Calculated properties

crystal  case  method  e²qQ/h for ¹⁷O [MHz]  atomic spin population (Voronoi partitioning) [electrons]
monoclinic Ga₂O₃  Mo-for-Ga substitution, charge +2, spin 1/2, on the Ga site with 6 O at a mean 2.00 Å, about Cs symmetry, nucleus: O with 1 Mo at 1.91 Å and 2 Ga at 1.93 Å, 1.91 Å from the atom with the most spin  r²SCAN on HSE06 geometries  3.63  -0.014